| Formula | Symmetry | System | Method | Result |
|---|---|---|---|---|
| ScFe2 | No. 227 | transition: Curie | PBE linear response | Weiss constant θ from linear-response J_ij 901 K; spin-wave bandwidth (linear response) 452 meV; spin-wave stiffness D from linear response 563 meV Å² |
| Rb2CrSe2 | No. 72 | transition: Néel | r²SCAN linear response | Weiss constant θ from linear-response J_ij -644 K; spin-wave bandwidth (linear response) 79 meV; spin-wave velocity (linear response) 38.7 km s⁻¹ |